Computed values

Q: What does DFT-r2SCAN give for YAuIn2 in I4/mmm?
A: The Y 4d projected DOS at the Fermi level (states/eV per Y atom) is 0.44, the Au 5d projected DOS at the Fermi level (states/eV per Au atom) is 0.065, the In 5s projected DOS at the Fermi level (states/eV per In atom) is 0.086 and the In 5p projected DOS at the Fermi level (states/eV per In atom) is 0.26.

Q: What does r2SCAN+rVV10 give for PbEu2S3 in P-3m1?
A: The Pb 6s projected DOS at the Fermi level (states/eV per Pb atom) is 0.00, the Pb 6p projected DOS at the Fermi level (states/eV per Pb atom) is 0.005, the Eu 5d projected DOS at the Fermi level (states/eV per Eu atom) is 0.012, the Eu 4f projected DOS at the Fermi level (states/eV per Eu atom) is 0.27 and the S 3p projected DOS at the Fermi level (states/eV per S atom) is 0.010.

Task: estimate the DFT-r2SCAN result for NbCrPd6 in P4/mmm.
Answer: Nb 4d projected DOS at the Fermi level (states/eV per Nb atom) 0.49, Cr 3d projected DOS at the Fermi level (states/eV per Cr atom) 1.04 and Pd 4d projected DOS at the Fermi level (states/eV per Pd atom) 0.18

Task: estimate the r2SCAN+rVV10 result for CaLa2Te2 in P4/mbm.
Answer: Ca 3d projected DOS at the Fermi level (states/eV per Ca atom) 0.84, La 5d projected DOS at the Fermi level (states/eV per La atom) 1.17, La 4f projected DOS at the Fermi level (states/eV per La atom) 0.17, Te 5s projected DOS at the Fermi level (states/eV per Te atom) 0.016 and Te 5p projected DOS at the Fermi level (states/eV per Te atom) 0.071

Q: What does DFT-r2SCAN give for Sc5Ir2Au2 in Cmce?
A: The Sc 3d projected DOS at the Fermi level (states/eV per Sc atom) is 0.79, the Ir 5d projected DOS at the Fermi level (states/eV per Ir atom) is 0.20 and the Au 5d projected DOS at the Fermi level (states/eV per Au atom) is 0.065.

Q: What does DFT-r2SCAN give for ordered Zr0.75Ti0.25Zn2 in P3m1?
A: The Zr 4d projected DOS at the Fermi level (states/eV per Zr atom) is 0.94, the Ti 3d projected DOS at the Fermi level (states/eV per Ti atom) is 0.90 and the Zn 3d projected DOS at the Fermi level (states/eV per Zn atom) is 0.015.

Q: What does DFT-r2SCAN give for Tl2Pb7 in P-31m?
A: The Tl 6s projected DOS at the Fermi level (states/eV per Tl atom) is 0.087, the Tl 6p projected DOS at the Fermi level (states/eV per Tl atom) is 0.29, the Pb 6s projected DOS at the Fermi level (states/eV per Pb atom) is 0.050 and the Pb 6p projected DOS at the Fermi level (states/eV per Pb atom) is 0.41.

Q: What does DFT-r2SCAN give for Y4Mg3Au10 in Cmce?
A: The Y 4d projected DOS at the Fermi level (states/eV per Y atom) is 0.87 and the Au 5d projected DOS at the Fermi level (states/eV per Au atom) is 0.049.